{"formula": "PtNiGeSi", "sg": "P2₁/m", "case": "(010) slab, 3.5 Å slab", "xc": "PET-OMat-S (machine-learned potential)", "surface energy σ [J m⁻²]": 1.03}
{"formula": "MgZnCd₄O₆", "sg": "C2", "xc": "GGA-PBE", "E_form [eV atom⁻¹]": -1.26}
{"formula": "MnFeTe₂", "sg": "P3̄m1", "case": "(101̄0) slab, 7.0 Å slab", "xc": "GGA-PBEsol", "largest local spin magnetic moment μ_spin [μ_B]": 3.387}
{"formula": "wurtzite zinc selenide", "case": "(101̄0) slab, 13.8 Å slab", "xc": "GGA-PBEsol", "average nearest-neighbor distance ⟨dNN⟩ [Å]": 2.401, "height difference between the highest and lowest nuclei in the film [Å]": 11.90, "smallest interatomic separation [Å]": 2.323}